conversion of gas-phase Ru(CO)$_{5}$ to solid elemental ruthenium and 5 equiv of CO gas; rev-vdW-DF2 (remark: this method missed its lab check, putting depositions too far uphill); electronic reaction energy: 3.42 eV; reaction free energy with each gas at 1 bar (200 °C): 0.50 eV; reaction free energy with each gas at 1 bar (300 °C): -0.06 eV; reaction free energy with each gas at 1 bar (400 °C): -0.60 eV
hexagonal gallium monophosphide (GaP) (space group P6$_{3}$mc), extrinsic SF on (0001), spacing between periodic images d = 54 Å; TASK on r2SCAN geometries (remark: not checked against measurements; a shift away from the gap comes only from the repetition); theoretical band gap narrowing: 0.017 eV; valence band edge relative to the perfect crystal's: -0.009 eV; conduction band edge relative to the perfect crystal's: -0.026 eV
pristine am-InGaZnO$_{4}$ surface, surface Ga atom (bonded to 4 O, and to N of the adsorbate; 2.0 Å below the adsorbate-free surface's top heavy atom) beside intact adsorbed Sn(NMe2)4, 0.86 nm⁻² coverage; r2SCAN+rVV10 (remark: one small patch, and a learned potential made the glass); shortest bond length Ga-O: 1.84 Å; longest bond length Ga-O: 2.02 Å; bond length Ga-N (to the adsorbate): 2.05 Å
4H-carborundum, iron substitutional on silicon (Fe$_\text{Si}$), 4H polytype, charge 0, spin 2, on the hexagonal site of Si, about Cs symmetry, nucleus: Si with 4 C at 1.87 to 1.89 Å, 3.1 Å from the atom with the most spin, mean of 4 alike; r2SCAN on HSE06 geometries (remark: the isotropic part lacks core polarization); isotropic ²⁹Si hyperfine coupling a: -8.74 MHz; axial ²⁹Si hyperfine coupling b (A∥ = a + 2b): -0.84 MHz
Sc–Mn pair (neutral atoms, isolated), state: lowest found, energy reference: free atoms; scalar-relativistic LDA (remark: not checked against measurements); interaction energy (0.5 Å apart): 988.8 eV; interaction energy (0.6 Å apart): 522.5 eV; interaction energy (0.7 Å apart): 278.0 eV; interaction energy (0.8 Å apart): 154.4 eV; interaction energy (0.9 Å apart): 88.47 eV; interaction energy (1 Å apart): 51.08 eV
bond scission in adsorbed C$_{2}$H$_{2}$ to give 2 CH* on the Si/Ti-terminated surface of Ti$_{5}$Si$_{3}$(0001); RPBE//rev-vdW-DF2 (remark: its magnetic state may differ from rev-vdW-DF2's; the program warned about an electronic state; the saddle has no imaginary mode on a rigid slab; the barrier may be too low, as DFT didn't follow the whole path); activation barrier from the adsorbed reactant: 1.82 eV
Ga$_{2}$O$_{3}$ in the amorphous phase, O atom (bonded to 3 Ga; 2.16 Å from the defect) at interstitial H (charge +1; as a hydroxyl; nearest metals Ga at 2.3 Å, Ga at 2.6 Å, Ga at 2.7 Å, Ga at 2.8 Å and Ga at 2.9 Å); HSE06 on r2SCAN geometries (remark: such values missed their lab check; a learned potential made the glass; includes a lasting rearrangement of the glass); quadrupole coupling C_Q of ¹⁷O: 5.27 MHz
the gas-phase dissociative ionization e⁻ + Mo(PhEt)2 → Mo(PhEt)⁺ + PhEt + 2 e⁻, PhEt: ethylbenzene; ωB97M-V//ωB97X-D3(BJ) (remark: not checked against measurements); thermochemical threshold energy at 0 K: 9.29 eV